According to DD-PBE0 on HSE06 geometries, F on O's site next to Hf on La's site in hexagonal La2O3 (P-3m1) (charge -1, spin 1/2, on the O site with 6 La at a mean 2.73 Å, about C1 symmetry, nucleus: La with 7 O at 2.32 to 2.79 Å, 6.68 Å from the atom with the most spin) (remark: the cell is far too small for this state; the isotropic part lacks core polarization) has a ¹³⁹La Fermi contact hyperfine coupling of 21.4 MHz and an anisotropic ¹³⁹La hyperfine coupling constant b (A∥ = a + 2b) of -0.33 MHz.